Computed values

formula & symmetry & theory & result \\
\hline
MnCo$_4$S$_8$ & #12 & r²SCAN & average net Bader charge per Co atom 0.78 e; average net Bader charge per Mn atom 1.29 e; average net Bader charge per S atom -0.55 e \\
AlSiAsS & #156 & r2SCAN+rVV10 shifted to the HSE06 gap & theoretical offset of the absorption onset above the band gap 0.95 eV; absorption threshold for vertical transitions at α = 10 μm⁻¹ 3.14 eV; direct absorption coefficient at 589 nm 0.00 per μm; theoretical maximum power conversion efficiency of a 0.5 μm thick solar cell from direct absorption 5.0 % \\
Ir$_6$MoHf & #123 & r²SCAN & bare plasma frequency ω$_{pl}$ 5.12 eV; Fermi velocity v$_F$ (rms) 6.73 ×10⁵ m/s; bulk resistivity × electron mean free path 13.7 ×10⁻¹⁶ Ω m²; lowest free-carrier plasma energy 5.11 eV; largest principal value of ω$_p$ 5.14 eV; resistivity–mean free path product along the best axis 13.6 ×10⁻¹⁶ Ω m² \\
C$_{15}$H$_{11}$NS & #36 & r2SCAN+rVV10 shifted to the HSE06 gap & refractive index along the a axis at 589 nm 2.13; refractive index n$_b$ at 589 nm 2.07; RI at 589 nm (along c) 1.69 \\
Pu$_3$FeK$_2$O$_{12}$ & #12 & r²SCAN & effective valence band density of states (300 K) 2.9e+20 cm^-3; energy offset ΔE to the next same-spin valence band 0.09 eV; E$_{VBM}$ − E$_{VBM}$(opposite spin) 0.74 eV \\
AmBrF & #129 & r²SCAN & effective mass of electrons in the (001) plane 0.32 m_0; electron effective mass along the c axis 0.33 m_0 \\
UPm$_2$Cs$_2$S$_6$ & #12 & r2SCAN+rVV10 & average atomic basin volume of cesium from Bader analysis 38.0 Å^3; average atomic basin volume of promethium from Bader analysis 18.6 Å^3; average atomic basin volume of uranium from Bader analysis 19.8 Å^3; average atomic basin volume of sulfur from Bader analysis 34.1 Å^3 \\
La$_3$SbS$_6$ & #36 & HSE & theoretical E$_g$ 2.0 eV \\
ordered Cs$_{0.5}$Na$_{0.5}$MgBi & #99 & r2SCAN+rVV10 shifted to the HSE06 gap & n$_o$(589 nm) 3.71; RI at 589 nm (along c) 3.74 \\
Rb$_3$PuO$_4$(OH)$_2$·H$_2$O & #14 & r²SCAN & energy offset ΔE to the next same-spin valence band 0.00 eV; E$_{VBM}$ − E$_{VBM}$(opposite spin) 0.02 eV \\
Co$_3$Cr$_4$Sc$_2$C$_3$ & #15 & r²SCAN & average volume per atom 12 Å3/atom \\
HgAu$_4$P$_{10}$ & #160 & r²SCAN & bare plasma frequency ω$_{pl}$ 2.84 eV; Fermi velocity v$_F$ (rms) 3.70 ×10⁵ m/s; bulk resistivity × electron mean free path 24.2 ×10⁻¹⁶ Ω m²; lowest free-carrier plasma energy 2.77 eV; largest principal value of ω$_p$ 2.87 eV; resistivity–mean free path product along the best axis 23.4 ×10⁻¹⁶ Ω m² \\
BaCaHg2F8 & I-4m2 & r²SCAN & average volume per atom 15 Å3/atom \\
NiBa$_2$F$_6$ & #64 & r2SCAN+U & m$_e$* along b 5.1 m_0; electron effective mass along the c axis 5.1 m_0 \\
V$_2$PbCl$_6$ & #162 & r2SCAN+U+rVV10 & V spin moment magnitude (with SOC) 2.47 μ_B \\
RuTlKF$_6$ & #119 & r²SCAN & energy offset ΔE to the next same-spin valence band 0.70 eV \\
Bi$_3$Ni$_2$ & #167 & r²SCAN & 3d-projected local density of states at the Fermi level per eV per nickel atom 0.55; 6s-projected local density of states at the Fermi level per eV per bismuth atom 0.056; 6p-projected local density of states at the Fermi level per eV per bismuth atom 0.44 \\
In$_2$CeCsI$_6$ & #146 & r2SCAN+U & net magnetic moment μ 0.1 μB per atom \\
Co$_5$Te$_4$O$_{12}$Cl$_2$ & #15 & r2SCAN+U+rVV10 & Cl 3p orbital occupancy per atom 5.6; Cl 3p-band center vs. VBM (occupied states) -2.03 eV; O 2p orbital occupancy per atom 5.1; O 2p-band center vs. VBM (occupied states) -3.40 eV \\
AcCO & C2/m & r²SCAN & magnitude of the O quadrupole coupling constant 0.374 MHz; frequency of the uppermost O NQR line 0.110 MHz \\
AgPd$_4$Mn & #47 & r²SCAN & shortest Pd–Pd distance 2.70 Å; closest Mn–Pd contact distance 2.75 Å; closest Pd–Ag contact distance 2.80 Å \\
SnZnAgZr & #47 & r²SCAN & Zr 4d orbital occupancy per atom 3.5; Zr 4d-band center vs. E$_F$ (occupied states) -2.08 eV; Ag 4d orbital occupancy per atom 9.8; Ag 4d-band center vs. E$_F$ (occupied states) -5.20 eV; Zn 3d orbital occupancy per atom 10; Zn 3d-band center vs. E$_F$ (occupied states) -7.47 eV \\
SnGa$_2$LiBr$_5$ & #36 & r2SCAN+rVV10 & Br 4p orbital occupancy per atom 5.4; Br 4p-band center vs. VBM (occupied states) -2.38 eV \\
K2MnV4O12 & P21/c & r2SCAN+U & O 2p orbital occupancy per atom 4.8; O 2p-band center vs. VBM (occupied states) -3.61 eV \\